optB88-vdW//r2SCAN+rVV10 gives the reaction [C4H3S]* + Mo(CO)6 → [C4H3S]Mo(CO)5* + CO at a full inhibitor layer of thiophene (bound by thiophene → C4H3S* + ½ H2; 3.9 per nm²) on bare TiN(100) surface (1.78 nm² periodic slab model) (remark: not checked against measurements) a transition-state energy relative to the separated reactants of 0.52 eV.

transition-state theory on r2SCAN+rVV10 gives the reaction O-H* + MoO2Cl2 → O-MoO2Cl* + HCl at a full inhibitor layer of butylsilane (bound by SiH3(nBu) + H* → SiC4H11* + H2; 2.7 per nm²) on amorphous Al2O3 film surface with an areal OH density of 7.2/nm² (at a gas pressure of 10 Pa, in a 1.11 nm² simulation cell) (remark: not checked against measurements; one patch of a glass that a learned potential made; the slab has a lower form; with estimated vibrations) an Arrhenius parameter E_a for the rate constant from the adsorbed state at 400 °C of 0.37 eV, a log₁₀ of the Arrhenius prefactor for the surface reaction starting from the adsorbed state, in s⁻¹, at 400 °C of 13.2, a log10 of the first-order rate constant for reaction of the adsorbed species, in s⁻¹, at 400 °C of 10.5, a log10 of the backward rate constant (s⁻¹) at 400 °C of 10.3, an Arrhenius activation energy for product desorption into the gas phase at 400 °C of 0.45 eV and a log10 of the prefactor of desorption of the gaseous product in s⁻¹ at 400 °C of 16.0.